Simulation summary

## trigonal ZnGe2Te (#164)
DFT (r2SCAN) results
ΔEf: -0.05 eV per atom

## hexagonal Zn3RuI8 (#186)
HSE06+D3 results
ΔEf: -0.53 eV per atom

## monoclinic B2ONH (#12)
r2SCAN+rVV10 results
ΔEf: -1.36 eV per atom

## tetragonal Sc3HfZrCN4 (#107)
DFT (r2SCAN) results
ΔEf: -1.93 eV per atom